{"formula": "TaMo11Ir4", "sg": "P1", "case": "far pair", "xc": "PET-OMat-S (machine-learned potential)", "interaction energy of the pair (negative for attraction) [eV]": -0.012}
{"formula": "BiSc₇Te₂Se₂", "sg": "#1", "case": "long dopant–dopant distance", "xc": "DFT (PBEsol)", "remark": "doubtful: the cells may differ in a second way, such as a distortion that only some of them made, so their differences needn't come from the stated change", "interaction energy of the pair (negative for attraction) [eV]": -2.032}
{"formula": "Nb9Ni2Pt16", "sg": "Immm", "case": "close pair", "xc": "r²SCAN+SOC", "remark": "doubtful: it includes the strain energy of another functional's geometry", "interaction energy of the pair (negative for attraction) [eV]": 0.122}
{"formula": "Ga₁₀Zn₂In₃P₁₅", "sg": "#1", "case": "dopants close together", "xc": "PET-OMAD-S (machine-learned potential)", "interaction energy of the pair (negative for attraction) [eV]": 0.448}
{"formula": "Cu₅Si₁₀Ge₂P₁₃", "sg": "#8", "case": "long dopant–dopant distance", "xc": "r²SCAN-L", "remark": "doubtful: it includes the strain energy of another functional's geometry", "interaction energy of the pair (negative for attraction) [eV]": -0.320}
{"formula": "In4Al7GeP12", "sg": "P1", "case": "far pair", "xc": "MACE-MPA-0+D3(BJ) (machine-learned potential)", "interaction energy of the pair (negative for attraction) [eV]": 0.137}
{"formula": "Ga₇SeN₈", "sg": "#8", "case": "long dopant–dopant distance", "xc": "MACE-MPA-0 (machine-learned potential)", "remark": "doubtful", "interaction energy of the pair (negative for attraction) [eV]": -0.157}
{"formula": "Nb₁₀Ta₅ScC₈", "sg": "#8", "case": "long dopant–dopant distance", "xc": "HSE06 hybrid DFT", "remark": "doubtful: it includes the strain energy of another functional's geometry", "interaction energy of the pair (negative for attraction) [eV]": 0.081}
{"formula": "In₇TiAs₅Sb₃", "sg": "#8", "case": "dopants close together", "xc": "SevenNet-0 (machine-learned potential)", "remark": "doubtful: the cells may differ in a second way, such as a distortion that only some of them made, so their differences needn't come from the stated change", "interaction energy of the pair (negative for attraction) [eV]": -0.191}
{"formula": "YCd7Se8", "sg": "Fmm2", "case": "close pair", "xc": "DFT (PBEsol)", "remark": "doubtful", "interaction energy of the pair (negative for attraction) [eV]": 0.908}
{"formula": "Pt₂Nb₂S₇Br", "sg": "#156", "case": "pair arrangement: intermediate", "xc": "r²SCAN+D3(BJ)", "interaction energy of the pair (negative for attraction) [eV]": 1.014}
{"formula": "Mo₄VTi₇Zr₄", "sg": "#139", "case": "pair arrangement: intermediate", "xc": "MACE-MPA-0 (machine-learned potential)", "remark": "doubtful", "interaction energy of the pair (negative for attraction) [eV]": 0.016}
{"formula": "PdCu₇Sr₈", "sg": "#38", "case": "dopants close together", "xc": "DFT (PBEsol)", "remark": "doubtful", "interaction energy of the pair (negative for attraction) [eV]": 0.179}
{"formula": "CaBa₅Si₁₂", "sg": "#8", "case": "dopants close together", "xc": "DFT (PBEsol)", "remark": "doubtful: the result may have an error that comes from the set-up or the analysis", "interaction energy of the pair (negative for attraction) [eV]": -0.132}
{"formula": "Ga8BiSe7", "sg": "P-3m1", "case": "middle pair", "xc": "rVV10", "remark": "doubtful: the cell, or its vacuum, may be too small for this result", "interaction energy of the pair (negative for attraction) [eV]": -0.138}
{"formula": "Ba2ZnSi2SO6", "sg": "P1", "case": "far pair", "xc": "SG4", "remark": "doubtful: it includes the strain energy of another functional's geometry", "interaction energy of the pair (negative for attraction) [eV]": 0.499}